DFT results

## rhombohedral F6HgNi (R-3), Cd atom occupying a Hg lattice site, 1 in 4
TPSS results
remark: doubtful: it includes the strain energy of another functional's geometry
substitution energy E_sub: -2.29 eV

## monoclinic Cu2O4SnZn (C2/m), Cd atom occupying a Zn lattice site, 1 in 4
r2SCAN meta-GGA results
lattice parameter a: 11.72 angstrom
b lattice parameter: 3.185 angstrom
unit cell dimension c: 5.569 angstrom
⟨dNN⟩ (dopant site, 6-fold coordination): 2.281 angstrom
volume change per atom: 2.888 %